formula & case & method & remark & EB (positive = exothermic binding) from 2 atomic Cl, same charge 0 on both sides of the reaction [eV] & binding energy relative to 2 free Cl atoms (positive if bound), Fermi level at the VBM of Si [eV] & binding energy vs. 2 free Cl atoms (bound if > 0), Fermi energy at the centre of the Si gap [eV] & Eb relative to 2 isolated Cl atoms (Eb > 0 if bound), EF at the conduction band minimum of Si [eV] \\
\hline
model 2 of a normal Si-Si bond with 2 extra Cl atoms near the SiO2/Si(001) interface & depth in Si = 1.9 Å, relative to interface 1 & HSE & one site in one model; its depth differs with its charge; not checked against measurements & 3.97 & 3.97 & 3.97 & 3.97 \\